Relaxed structures from a DFT study of Nb on Si's site at the 90° Shockley partial in Si (Fd-3m)

They can include metastable forms and reference structures, such as a clean host or a free molecule. Learned potentials proposed many of the starting structures, and made any amorphous part.

The defect in the dipole's cell (NbSi575, charge +1), relaxed in r2SCAN:
576
Lattice="18.8602 -18.9094 0.0129 21.0645 18.9094 -0.0214 0 0 15.3992" pbc="T T T"
Si 21.826 -15.351 0.013
Si 21.733 -12.994 0.01
Si 17.263 -12.242 0.007
Si 23.919 -12.161 0.011
Si 10.543 -9.882 0.008
Si 17.246 -9.869 0.009
Si 23.898 -9.819 0.01
Si 19.476 -9.07 0.01
Si 19.517 -6.707 0.013
Si 26.132 -6.698 0.009
Si 8.262 -5.888 0.006
Si 15.071 -5.909 0.005
Si 21.747 -5.907 0.013
Si 28.345 -5.944 0.033
Si 15.173 -3.54 0.006
Si 21.859 -3.549 0.016
Si 3.684 -2.758 0.011
Si 17.448 -2.763 0.01
Si 24.096 -2.751 0.015
Si 17.744 -0.412 0.018
Si 24.368 -0.402 0.003
Si 1.082 0.39 0.011
Si 19.984 0.398 0.006
Si 33.97 2.555 -0.006
Si 20.251 2.749 0.013
Si 26.96 2.73 0.015
Si 7.339 2.793 -0.001
Si 13.741 2.894 0.019
Si 22.497 3.548 0.017
Si 15.95 3.604 0.011
Si 29.326 5.848 0.031
Si 16.012 5.94 0.009
Si 22.606 5.906 0.009
Si 31.581 6.617 0
Si 18.218 6.719 0.004
Si 24.848 6.687 0.015
Si 18.241 9.069 -0.002
Si 24.886 9.051 0.003
Si 13.853 9.834 0.018
Si 20.452 9.849 -0.004
Si 27.122 9.831 0.011
Si 13.84 12.17 0.042
Si 20.423 12.203 -0.014
Si 27.103 12.206 -0.004
Si 22.632 12.993 -0.012
Si 22.542 15.35 -0.019
Si 28.397 -3.607 0.067
Si 30.603 -2.896 0.125
Si 3.35 -0.4 0.07
Si 7.632 0.429 0.067
Si 29.265 3.463 0.085
Si 13.353 0.61 0.267
Si 31.067 -0.644 0.587
Si 11.137 0.616 1.257
Si 33.318 -0.596 1.618
Si 11.725 -3.432 1.804
Si 10.576 2.868 1.76
Si 16.304 -16.169 1.92
Si 18.509 -15.358 1.927
Si 18.411 -13.002 1.93
Si 25.02 -12.958 1.922
Si 13.884 -12.283 1.928
Si 20.62 -12.206 1.931
Si 13.888 -9.884 1.923
Si 20.592 -9.85 1.932
Si 27.185 -9.817 1.91
Si 9.428 -9.052 1.938
Si 16.128 -9.079 1.936
Si 29.405 -9.097 1.929
Si 22.801 -9.046 1.936
Si 29.406 -6.779 1.941
Si 16.167 -6.699 1.94
Si 22.833 -6.695 1.938
Si 9.438 -6.644 1.925
Si 18.415 -5.916 1.94
Si 25.049 -5.911 1.934
Si 11.69 -5.834 1.866
Si 18.524 -3.551 1.946
Si 25.138 -3.559 1.945
Si 4.839 -3.534 1.94
Si 33.741 -2.889 1.886
Si 20.776 -2.754 1.942
Si 14.064 -2.708 1.911
Si 21.021 -0.398 1.945
Si 27.573 -0.427 1.947
Si 23.276 0.404 1.926
Si 37.702 0.389 1.883
Si 4.073 2.759 1.928
Si 16.963 2.751 1.94
Si 23.59 2.751 1.943
Si 32.703 3.343 1.905
Si 19.186 3.548 1.94
Si 6.224 3.608 1.902
Si 12.709 3.732 1.923
Si 32.709 5.769 1.906
Si 19.289 5.905 1.929
Si 25.963 5.89 1.941
Si 12.731 6.041 1.93
Si 14.947 6.74 1.933
Si 21.513 6.699 1.933
Si 8.338 6.77 1.863
Si 28.257 9.038 1.939
Si 14.953 9.069 1.937
Si 21.552 9.058 1.924
Si 23.775 9.849 1.926
Si 17.143 9.875 1.913
Si 17.106 12.228 1.892
Si 23.757 12.212 1.917
Si 19.313 12.98 1.914
Si 25.981 13.009 1.921
Si 19.22 15.324 1.902
Si 21.401 16.138 1.901
Si 21.08 18.494 1.903
Si 31.599 -6.017 2.006
Si 27.351 -2.786 1.975
Si 7.063 -2.708 1.952
Si 14.534 -0.377 2.013
Si 4.48 0.413 1.99
Si 16.754 0.396 1.969
Si 30.357 2.632 2.027
Si 25.872 3.521 1.959
Si 28.225 6.644 1.971
Si 31.579 -3.694 2.07
Si 6.794 -0.34 2.102
Si 29.784 0.327 2.297
Si 11.239 -0.345 3.465
Si 34.26 0.344 3.628
Si 36.567 -0.431 3.749
Si 9.463 3.683 3.695
Si 15.059 -13.022 3.849
Si 26.086 -9.071 3.842
Si 12.776 -9.046 3.841
Si 12.796 -6.643 3.822
Si 10.666 -2.654 3.753
Si 1.101 0.402 3.825
Si 26.508 0.374 3.846
Si 33.98 2.698 3.808
Si 13.682 2.783 3.83
Si 36.204 3.523 3.818
Si 9.445 6.009 3.765
Si 31.601 6.617 3.844
Si 18.2 6.697 3.849
Si 18.23 9.05 3.835
Si 20.443 9.835 3.848
Si 20.418 12.188 3.838
Si 27.146 12.257 3.844
Si 16.017 12.964 3.841
Si 22.622 12.985 3.838
Si 22.526 15.34 3.826
Si 18.111 16.137 3.816
Si 19.636 -16.152 3.855
Si 21.824 -15.346 3.862
Si 21.726 -12.996 3.858
Si 17.283 -12.222 3.855
Si 23.919 -12.196 3.856
Si 10.547 -9.884 3.855
Si 17.26 -9.857 3.857
Si 23.886 -9.853 3.858
Si 19.486 -9.066 3.859
Si 19.522 -6.706 3.861
Si 26.092 -6.743 3.858
Si 28.307 -6.042 3.859
Si 15.058 -5.88 3.864
Si 21.747 -5.907 3.863
Si 8.326 -5.809 3.861
Si 28.329 -3.735 3.874
Si 21.851 -3.551 3.866
Si 34.813 -3.601 3.85
Si 15.134 -3.501 3.873
Si 8.316 -3.392 3.851
Si 3.66 -2.766 3.854
Si 24.076 -2.759 3.867
Si 17.429 -2.749 3.875
Si 3.334 -0.407 3.857
Si 17.72 -0.397 3.938
Si 24.291 -0.404 3.863
Si 13.436 0.423 3.906
Si 19.986 0.4 3.905
Si 26.967 2.704 3.896
Si 20.257 2.754 3.87
Si 7.29 2.892 3.855
Si 15.899 3.549 3.859
Si 22.504 3.549 3.869
Si 29.344 5.821 3.91
Si 15.99 5.901 3.855
Si 22.614 5.911 3.859
Si 24.857 6.698 3.862
Si 11.638 6.771 3.853
Si 11.637 9.09 3.86
Si 24.902 9.071 3.851
Si 13.856 9.811 3.87
Si 27.143 9.867 3.855
Si 13.846 12.133 3.893
Si 30.467 -2.883 4.003
Si 29.303 3.422 3.974
Si 7.702 0.602 4.12
Si 29.909 -0.635 4.497
Si 9.906 0.605 5.122
Si 27.719 -0.61 5.571
Si 33.43 -0.433 5.647
Si 10.441 2.851 5.628
Si 11.717 -3.442 5.739
Si 37.702 0.391 5.67
Si 8.35 6.748 5.716
Si 17.127 12.157 5.749
Si 19.228 15.337 5.74
Si 21.412 16.144 5.749
Si 21.106 18.504 5.72
Si 16.294 -16.163 5.77
Si 18.501 -15.362 5.782
Si 18.408 -13.004 5.784
Si 25.015 -12.945 5.796
Si 13.938 -12.215 5.776
Si 20.617 -12.212 5.786
Si 20.586 -9.856 5.787
Si 13.916 -9.839 5.767
Si 27.19 -9.828 5.763
Si 9.43 -9.059 5.785
Si 16.151 -9.055 5.781
Si 22.794 -9.06 5.784
Si 29.397 -9.066 5.795
Si 9.438 -6.655 5.782
Si 16.185 -6.687 5.781
Si 22.82 -6.713 5.79
Si 29.399 -6.744 5.804
Si 31.607 -6.014 5.826
Si 18.431 -5.91 5.787
Si 25.031 -5.941 5.785
Si 11.686 -5.842 5.762
Si 18.54 -3.55 5.79
Si 25.097 -3.605 5.794
Si 4.819 -3.549 5.774
Si 27.308 -2.893 5.783
Si 20.791 -2.75 5.796
Si 33.709 -2.793 5.758
Si 7.03 -2.711 5.767
Si 14.026 -2.701 5.823
Si 21.075 -0.4 5.817
Si 4.312 0.406 5.814
Si 23.318 0.404 5.816
Si 16.948 2.749 5.792
Si 4.068 2.77 5.778
Si 23.592 2.755 5.796
Si 19.177 3.548 5.79
Si 25.862 3.533 5.799
Si 32.85 3.506 5.77
Si 6.227 3.629 5.799
Si 12.654 3.583 5.758
Si 12.697 5.929 5.766
Si 19.281 5.911 5.783
Si 25.963 5.899 5.788
Si 32.781 5.876 5.766
Si 14.913 6.685 5.78
Si 21.51 6.693 5.783
Si 28.219 6.668 5.804
Si 14.94 9.021 5.785
Si 21.548 9.051 5.775
Si 28.254 9.052 5.782
Si 17.142 9.817 5.765
Si 23.771 9.841 5.775
Si 23.748 12.205 5.765
Si 19.311 12.982 5.756
Si 25.97 12.997 5.765
Si 31.59 -3.693 5.866
Si 6.524 -0.376 5.879
Si 16.596 0.404 5.864
Si 30.627 2.683 5.867
Si 14.271 -0.338 5.955
Si 31.257 0.38 6.084
Si 9.815 -0.376 7.308
Si 34.548 0.374 7.519
Si 34.838 -3.648 7.642
Si 10.413 -2.686 7.595
Si 36.742 -0.426 7.625
Si 26.826 0.338 7.61
Si 9.459 3.677 7.588
Si 9.436 6.001 7.644
Si 19.627 -16.156 7.713
Si 21.817 -15.352 7.717
Si 15.068 -13.007 7.707
Si 21.73 -12.994 7.714
Si 17.289 -12.21 7.713
Si 23.916 -12.162 7.714
Si 10.551 -9.876 7.715
Si 17.263 -9.844 7.712
Si 23.896 -9.819 7.713
Si 12.787 -9.064 7.696
Si 19.489 -9.055 7.714
Si 26.104 -9.037 7.691
Si 12.819 -6.677 7.676
Si 19.527 -6.694 7.718
Si 26.131 -6.696 7.708
Si 8.262 -5.89 7.706
Si 15.076 -5.904 7.709
Si 21.757 -5.899 7.719
Si 28.345 -5.934 7.728
Si 28.399 -3.591 7.735
Si 8.189 -3.514 7.694
Si 15.177 -3.536 7.711
Si 21.868 -3.539 7.724
Si 3.678 -2.756 7.713
Si 17.454 -2.759 7.717
Si 24.107 -2.747 7.721
Si 17.758 -0.41 7.732
Si 24.492 -0.407 7.681
Si 1.069 0.392 7.718
Si 20.005 0.397 7.729
Si 27.022 2.702 7.681
Si 34.014 2.692 7.694
Si 7.334 2.791 7.699
Si 20.254 2.751 7.717
Si 13.739 2.894 7.72
Si 29.323 3.446 7.722
Si 22.501 3.544 7.719
Si 36.22 3.539 7.693
Si 15.948 3.606 7.713
Si 29.355 5.837 7.71
Si 16.009 5.942 7.711
Si 22.608 5.903 7.711
Si 31.607 6.63 7.694
Si 11.639 6.745 7.686
Si 18.214 6.726 7.71
Si 24.85 6.684 7.711
Si 24.887 9.05 7.702
Si 11.639 9.069 7.695
Si 18.236 9.077 7.709
Si 13.855 9.802 7.708
Si 27.122 9.833 7.706
Si 20.449 9.852 7.697
Si 13.848 12.125 7.72
Si 20.419 12.206 7.689
Si 27.103 12.207 7.694
Si 16.033 12.932 7.666
Si 22.627 12.998 7.69
Si 22.534 15.355 7.684
Si 18.125 16.123 7.661
Si 30.614 -2.876 7.825
Si 3.34 -0.399 7.774
Si 7.628 0.427 7.767
Si 13.349 0.61 7.968
Si 31.176 -0.625 8.227
Si 11.134 0.615 8.956
Si 33.369 -0.647 9.235
Si 11.724 -3.432 9.506
Si 10.574 2.868 9.46
Si 16.301 -16.173 9.634
Si 18.505 -15.358 9.642
Si 18.411 -13.002 9.637
Si 25.021 -12.955 9.624
Si 13.89 -12.278 9.633
Si 20.621 -12.203 9.638
Si 13.892 -9.881 9.629
Si 20.597 -9.846 9.637
Si 27.187 -9.812 9.613
Si 9.429 -9.052 9.639
Si 16.131 -9.075 9.64
Si 29.401 -9.082 9.634
Si 22.808 -9.038 9.64
Si 29.407 -6.758 9.644
Si 16.172 -6.696 9.645
Si 22.848 -6.686 9.643
Si 9.438 -6.645 9.628
Si 18.422 -5.912 9.645
Si 25.067 -5.897 9.638
Si 11.69 -5.833 9.569
Si 4.836 -3.534 9.64
Si 25.168 -3.544 9.646
Si 33.797 -2.92 9.586
Si 14.062 -2.707 9.612
Si 20.792 -2.749 9.65
Si 23.392 0.388 9.626
Si 37.683 0.383 9.598
Si 23.616 2.743 9.632
Si 4.073 2.76 9.629
Si 16.962 2.754 9.642
Si 32.715 3.352 9.621
Si 25.898 3.5 9.62
Si 6.223 3.611 9.603
Si 19.185 3.552 9.641
Si 12.707 3.732 9.624
Si 32.719 5.775 9.616
Si 19.287 5.909 9.632
Si 25.975 5.876 9.625
Si 12.73 6.042 9.633
Si 28.233 6.642 9.642
Si 14.946 6.741 9.636
Si 21.512 6.701 9.631
Si 8.338 6.774 9.566
Si 28.259 9.037 9.629
Si 14.953 9.07 9.643
Si 21.55 9.06 9.624
Si 23.775 9.849 9.623
Si 17.141 9.879 9.637
Si 17.102 12.233 9.64
Si 23.755 12.213 9.616
Si 19.308 12.988 9.614
Si 25.979 13.009 9.62
Si 19.209 15.334 9.601
Si 21.394 16.141 9.609
Si 21.067 18.496 9.617
Si 31.622 -6.068 9.679
Si 31.648 -3.765 9.704
Si 18.535 -3.546 9.653
Si 27.39 -2.767 9.664
Si 7.061 -2.708 9.651
Si 14.531 -0.377 9.714
Si 21.095 -0.399 9.65
Si 27.711 -0.426 9.661
Si 4.478 0.414 9.691
Si 16.749 0.399 9.67
Si 30.38 2.66 9.692
Si 6.792 -0.34 9.802
Si 29.937 0.344 9.922
Si 11.235 -0.344 11.163
Si 34.131 0.124 11.355
Si 9.466 3.687 11.395
Si 12.772 -9.051 11.544
Si 26.11 -9.033 11.546
Si 12.794 -6.646 11.525
Si 8.314 -3.392 11.55
Si 10.663 -2.653 11.453
Si 36.527 -0.447 11.468
Si 1.105 0.401 11.528
Si 33.914 2.547 11.521
Si 13.681 2.783 11.53
Si 36.161 3.436 11.546
Si 9.449 6.013 11.466
Si 31.589 6.611 11.539
Si 24.863 6.691 11.546
Si 18.229 9.051 11.548
Si 24.904 9.065 11.543
Si 20.441 9.839 11.548
Si 27.144 9.862 11.549
Si 20.414 12.193 11.538
Si 27.146 12.254 11.541
Si 22.621 12.984 11.538
Si 22.523 15.338 11.528
Si 18.102 16.133 11.525
Si 19.648 -16.151 11.558
Si 21.833 -15.338 11.565
Si 15.022 -13.086 11.554
Si 21.737 -12.986 11.561
Si 17.256 -12.257 11.56
Si 23.93 -12.178 11.559
Si 10.546 -9.886 11.562
Si 17.247 -9.882 11.559
Si 23.907 -9.829 11.56
Si 19.478 -9.076 11.561
Si 19.526 -6.711 11.563
Si 26.139 -6.693 11.561
Si 15.056 -5.882 11.566
Si 21.756 -5.903 11.566
Si 28.356 -5.944 11.569
Si 8.324 -5.808 11.559
Si 28.427 -3.608 11.572
Si 15.133 -3.502 11.573
Si 21.877 -3.544 11.57
Si 34.765 -3.499 11.64
Si 30.639 -2.89 11.634
Si 3.658 -2.768 11.556
Si 17.427 -2.749 11.573
Si 24.116 -2.745 11.574
Si 3.337 -0.408 11.559
Si 17.727 -0.398 11.628
Si 24.418 -0.399 11.594
Si 13.432 0.424 11.604
Si 19.999 0.398 11.584
Si 26.692 0.386 11.598
Si 26.971 2.733 11.584
Si 20.265 2.751 11.562
Si 7.293 2.895 11.554
Si 22.514 3.545 11.554
Si 29.273 3.461 11.616
Si 15.898 3.554 11.561
Si 29.333 5.845 11.594
Si 15.988 5.906 11.56
Si 22.618 5.908 11.551
Si 18.199 6.698 11.554
Si 11.64 6.782 11.554
Si 11.641 9.104 11.561
Si 13.861 9.823 11.576
Si 13.853 12.146 11.602
Si 15.999 13.037 11.578
Si 31.093 -0.594 11.769
Si 7.704 0.604 11.818
Si 9.908 0.607 12.822
Si 10.443 2.853 13.327
Si 11.714 -3.441 13.438
Si 37.699 0.361 13.364
Nb 32.705 0.507 13.432
Si 8.36 6.763 13.414
Si 19.223 15.333 13.445
Si 21.11 18.497 13.42
Si 16.305 -16.199 13.471
Si 18.507 -15.369 13.482
Si 18.405 -13.012 13.483
Si 25.026 -12.936 13.495
Si 13.885 -12.291 13.476
Si 20.617 -12.209 13.485
Si 13.885 -9.889 13.466
Si 20.593 -9.85 13.486
Si 27.207 -9.809 13.462
Si 9.425 -9.057 13.484
Si 16.127 -9.088 13.479
Si 22.805 -9.043 13.483
Si 29.412 -9.031 13.491
Si 9.435 -6.653 13.481
Si 16.172 -6.71 13.478
Si 22.845 -6.689 13.489
Si 29.429 -6.698 13.504
Si 31.641 -5.955 13.533
Si 18.42 -5.923 13.484
Si 25.066 -5.897 13.486
Si 11.683 -5.841 13.461
Si 4.822 -3.552 13.472
Si 18.535 -3.56 13.484
Si 25.173 -3.546 13.497
Si 20.788 -2.755 13.488
Si 27.416 -2.802 13.513
Si 7.031 -2.71 13.466
Si 14.022 -2.701 13.52
Si 33.658 -2.376 13.476
Si 27.794 -0.474 13.522
Si 21.07 -0.403 13.496
Si 4.32 0.408 13.511
Si 23.31 0.407 13.487
Si 16.95 2.748 13.488
Si 4.08 2.774 13.477
Si 23.587 2.758 13.491
Si 32.756 3.348 13.481
Si 19.182 3.544 13.482
Si 25.853 3.544 13.495
Si 6.236 3.636 13.498
Si 12.655 3.586 13.456
Si 32.704 5.789 13.469
Si 12.7 5.932 13.463
Si 19.286 5.904 13.478
Si 25.955 5.906 13.485
Si 14.913 6.696 13.484
Si 21.514 6.691 13.477
Si 28.211 6.67 13.504
Si 14.937 9.036 13.495
Si 21.55 9.051 13.471
Si 28.25 9.053 13.482
Si 17.136 9.836 13.471
Si 23.775 9.837 13.47
Si 17.11 12.184 13.46
Si 23.751 12.2 13.461
Si 19.307 12.982 13.459
Si 25.972 12.994 13.464
Si 21.41 16.138 13.453
Si 31.686 -3.616 13.576
Si 6.529 -0.375 13.578
Si 14.268 -0.338 13.65
Si 16.592 0.404 13.551
Si 30.396 2.616 13.566
Si 30.11 0.276 13.895
Si 9.817 -0.374 15.008
Si 34.516 0.178 15.208
Si 34.763 -3.53 15.285
Si 10.413 -2.685 15.294
Si 36.758 -0.466 15.319
Si 9.463 3.68 15.286
Si 9.441 6.005 15.341
Si 19.638 -16.159 15.408
Si 15.033 -13.062 15.402
Si 12.778 -9.074 15.392
Si 26.106 -9.036 15.387
Si 12.815 -6.683 15.37
Si 8.19 -3.513 15.393
Si 26.635 0.383 15.385
Si 36.188 3.468 15.365
Si 11.644 6.751 15.381
Si 11.645 9.077 15.387
Si 16.006 13.016 15.351
Si 18.112 16.095 15.374
